formula	symmetry	system	theory	remark	E_f [eV per atom]
Pb2SSnTe2	C2/m	C2/m order	DFT-HSE06	-	-0.4
As3Ga4N	Pmm2	-	DFT (LDA)	doubtful: it includes the strain energy of another functional's geometry	-0.3
ScMnPt2 intermetallic	P4/mmm	-	WC	-	-0.8
Y2Au6Al intermetallic	C2/m	-	SG4	-	-0.6
As2Ga3InPSb	P1	-	DFT-HSE06	-	-0.4
Br2I2Ti	Cmmm	-	rev-vdW-DF2	-	-1.2
Pd5PbP (palladium lead phosphide)	P4/mmm	-	DFT (LDA)	-	-0.4
GeHf2O8Si	Pmma	-	DFT-r2SCAN	-	-3.0